Computed values

According to HSE, an oxygen–carbon defect pair (O_i–C_i) in 4H-silicon carbide (total magnetic moment 0 μB for q = 0 and 1 μB for q = -1, metastable configuration at q = 0) has a (0/-1) acceptor level above the valence band of 1.89 eV and a (0/-1) acceptor level below the conduction band of 1.25 eV.